- Zr6Au2Cu in C2/m, +3.6% shear strain between [010] and [100]: PBE ⟨d$_{NN}$⟩ 2.939 angstrom, shortest bond length from Zr to its first coordination sphere 2.936 angstrom, largest Zr–ligand distance in the first coordination shell 3.380 angstrom
- NbTiC$_{2}$ in P4/mmm, on the lattice of HfTiC2: PBE ⟨d$_{NN}$⟩ 2.254 angstrom, avg. NN distance at the Nb site (6 neighbors) 2.259 angstrom
- In$_{4}$GaAlP$_{6}$ in Pm, +3% uniaxial strain along [100], other dimensions held: PBE ⟨d$_{NN}$⟩ 2.488 angstrom, shortest bond length from P to its first coordination sphere 2.410 angstrom, largest P–ligand distance in the first coordination shell 2.635 angstrom
- Ta$_{2}$WGe$_{6}$ in C222, on the lattice of V2WGe6: PBE ⟨d$_{NN}$⟩ 2.611 angstrom, avg. NN distance at the Ta site (10 neighbors) 2.734 angstrom
- WZrSSe$_{3}$ in P3m1, on the lattice of WMoSSe3: PBE+D3(BJ) ⟨d$_{NN}$⟩ 2.544 angstrom, avg. NN distance at the Zr site (6 neighbors) 2.634 angstrom
- YSc4GaN6 in P4mm, on the lattice of YSc4InN6: PBEsol ⟨d$_{NN}$⟩ 2.166 angstrom, avg. NN distance at the Ga site (5 neighbors) 2.238 angstrom
- Pb$_{3}$WO$_{5}$BrCl in Cmcm, -3% biaxial strain in the (010) plane, other dimensions held: r2SCAN ⟨d$_{NN}$⟩ 2.217 angstrom, shortest bond length from Br to its first coordination sphere 3.035 angstrom, largest Br–ligand distance in the first coordination shell 3.052 angstrom
- SnSeTe, sheet: PBE ⟨d$_{NN}$⟩ 2.839 angstrom, thickness between the outermost atoms 3.409 angstrom, lattice constant a 3.989 angstrom, avg. NN distance at the Sn site (6 neighbors) 2.867 angstrom
- Zr$_{2}$Nb$_{2}$MoC$_{5}$ in R-3m, +3% biaxial strain in the (11-20) plane, other dimensions held: PBE ⟨d$_{NN}$⟩ 2.291 angstrom, shortest bond length from C to its first coordination sphere 2.254 angstrom, largest C–ligand distance in the first coordination shell 2.414 angstrom
- K$_{2}$ZrWO$_{6}$ in P4/mmm, +3% shear strain between [110] and [001]: r2SCAN ⟨d$_{NN}$⟩ 2.126 angstrom, shortest bond length from O to its first coordination sphere 1.862 angstrom, largest O–ligand distance in the first coordination shell 2.017 angstrom
- B2 VRu in Pm-3m, +2% biaxial strain in the (001) plane, other dimensions held: LDA ⟨d$_{NN}$⟩ 2.590 angstrom, shortest bond length from Ru to its first coordination sphere 2.590 angstrom, largest Ru–ligand distance in the first coordination shell 2.590 angstrom
- CsLuS2 in P63/mmc, +3% biaxial strain in the (0001) plane, other dimensions held: PBEsol ⟨d$_{NN}$⟩ 2.919 angstrom, shortest bond length from Cs to its first coordination sphere 3.467 angstrom, largest Cs–ligand distance in the first coordination shell 3.467 angstrom
- CuAu-ordered Ga2AsSb in P-4m2, on the lattice of Al2AsSb: PBEsol ⟨d$_{NN}$⟩ 2.534 angstrom, avg. NN distance at the Ga site (4 neighbors) 2.563 angstrom
- CoPtGeSi in Pmn2$_{1}$, on the lattice of CoNiGeSi: PBEsol ⟨d$_{NN}$⟩ 2.265 angstrom, avg. NN distance at the Pt site (10 neighbors) 2.516 angstrom
- Li$_{2}$NbAsO$_{6}$ in R3, +3% uniaxial strain along [0001], other dimensions held: PBEsol ⟨d$_{NN}$⟩ 1.910 angstrom, shortest bond length from Nb to its first coordination sphere 1.917 angstrom, largest Nb–ligand distance in the first coordination shell 2.079 angstrom
- Ni$_{4}$GeSi$_{3}$ in R3, +3% biaxial strain in the (10-10) plane, other dimensions held: PBE ⟨d$_{NN}$⟩ 2.409 angstrom, shortest bond length from Ge to its first coordination sphere 2.508 angstrom, largest Ge–ligand distance in the first coordination shell 2.593 angstrom
- Ti$_{3}$CN$_{2}$ in P-3m1, +1.5% shear strain between [0001] and [11-20]: PBE ⟨d$_{NN}$⟩ 2.117 angstrom, shortest bond length from C to its first coordination sphere 2.123 angstrom, largest C–ligand distance in the first coordination shell 2.142 angstrom
- SnS, sheet, +3.2% uniaxial strain along a shortest lattice vector, other dimensions held: PBEsol ⟨d$_{NN}$⟩ 2.551 angstrom, thickness between the outermost atoms 2.765 angstrom, shortest bond length from S to its first coordination sphere 2.551 angstrom, largest S–ligand distance in the first coordination shell 2.789 angstrom
- Ge$_{3}$Si$_{3}$N$_{8}$ in C2, +1.5% shear strain between [010] and [001]: LDA ⟨d$_{NN}$⟩ 1.751 angstrom, shortest bond length from N to its first coordination sphere 1.718 angstrom, largest N–ligand distance in the first coordination shell 1.854 angstrom
- MgSc$_{7}$ in P-6m2, +2.4% biaxial strain in the (0001) plane, other dimensions held: LDA ⟨d$_{NN}$⟩ 3.139 angstrom, shortest bond length from Mg to its first coordination sphere 3.160 angstrom, largest Mg–ligand distance in the first coordination shell 3.282 angstrom
- In4Sb3P in P-43m, on the lattice of In4As3P: PBE ⟨d$_{NN}$⟩ 2.582 angstrom, avg. NN distance at the Sb site (4 neighbors) 2.708 angstrom
- LiCo$_{3}$O$_{6}$ in C2/m, +2% biaxial strain in the (001) plane, other dimensions held: PBEsol ⟨d$_{NN}$⟩ 1.902 angstrom, shortest bond length from Li to its first coordination sphere 2.179 angstrom, largest Li–ligand distance in the first coordination shell 2.207 angstrom
- Fe$_{6}$GaSn in P4/mmm, +0.75% shear strain between [100] and [001]: PBEsol ⟨d$_{NN}$⟩ 2.542 angstrom, shortest bond length from Sn to its first coordination sphere 2.617 angstrom, largest Sn–ligand distance in the first coordination shell 2.659 angstrom
- KNbO$_{3}$ in Pm-3m, +3% biaxial strain in the (001) plane, other dimensions held: PBE ⟨d$_{NN}$⟩ 2.212 angstrom, shortest bond length from O to its first coordination sphere 2.013 angstrom, largest O–ligand distance in the first coordination shell 2.073 angstrom